Within vdW-DF-cx, a Bi-on-Si substitution (Bi_Si) (site 5 of 7) in C1 Si11 (Pmm2) (substitution level 1/44) (remark: doubtful: it includes the strain energy of another functional's geometry) is found to have an energy of substitution of 1.6 eV.

A Si-on-In substitution (Si_In) in As1 Ga2 In2 P3 (Amm2) (substitution level 1/8) was studied in r2SCAN meta-GGA, where its energy of substitution equals 1.3 eV.

Within rVV10, a Sn-on-Ga substitution (Sn_Ga) (site 1 of 4) in Ga4 In4 S1 Se7 (Cm) (substitution level 1/8) is found to have an energy of substitution of 1.1 eV.

Within DFT (PBEsol), Ca substituting for Ba (6-fold site) in Ba3Cr2O8 (R-3m) (1 in 6) is found to have an energy of substitution of 0.6 eV.

Al substituting for Fe in WFe2Ni (P4/mmm) (1 in 16) was studied in DFT (PBEsol), where its energy of substitution equals -0.2 eV.

Within MACE-MPA-0 (machine-learned potential), a Ni-on-Pt substitution (Ni_Pt) in Pt2 Si3 (P6_3/mmc) (substitution level 1/16) is found to have an energy of substitution of 0.4 eV.

Within rev-vdW-DF2, K substituting for Ba (site 2 of 2) in BaSb (P-62m) (1 in 18) (remark: doubtful: it includes the strain energy of another functional's geometry) is found to have an energy of substitution of 1.6 eV.

Within r2SCAN meta-GGA, a Pb-on-Al substitution (Pb_Al) in Al12 Mn1 (Im-3) (substitution level 1/24) is found to have an energy of substitution of 1.6 eV.

N substituting for O (site 1 of 7) in Al2Ti2GeO9 (C2/m) (1 in 18) was studied in DFT-LDA (remark: doubtful: it includes the strain energy of another functional's geometry), where its energy of substitution equals 4.6 eV.

A Ga-on-Au substitution (Ga_Au) in Au2 In3 Sb1 (P-4m2) (substitution level 1/8) was studied in optB88-vdW (remark: doubtful: it includes the strain energy of another functional's geometry), where its energy of substitution equals 0.6 eV.

Within HSE06 hybrid DFT, a P-on-N substitution (P_N) in Bi1 N2 Sc4 Sn1 (P-6m2) (substitution level 1/8) is found to have an energy of substitution of 1.2 eV.

Within r2SCAN meta-GGA, a Sc-on-Sr substitution (Sc_Sr) in Ba5 Ca5 Sr2 (C2/m) (substitution level 1/6) is found to have an energy of substitution of 1.1 eV.

A Si-on-Al substitution (Si_Al) (site 2 of 6) in Ag1 Al6 Cu3 (P3m1) (substitution level 1/18) was studied in r2SCAN+SOC, where its energy of substitution equals 1.0 eV.

A Si-on-P substitution (Si_P) in In1 Na1 P1 (C2/m) (substitution level 1/12) was studied in BLYP+D3 (remark: doubtful: it includes the strain energy of another functional's geometry), where its energy of substitution equals 1.6 eV.

Within mBEEF, a Zn-on-In substitution (Zn_In) (next to 4 As) in As5 Ga3 In3 Sb1 (Pmm2) (substitution level 1/6) (remark: doubtful: it includes the strain energy of another functional's geometry) is found to have an energy of substitution of 0.5 eV.

Within DFT (PBEsol), Bi substituting for Si (next to 3 Ge and 1 Sn) in Sn5Ge4Si3 (P3m1) (1 in 9) (remark: doubtful) is found to have an energy of substitution of 0.0 eV.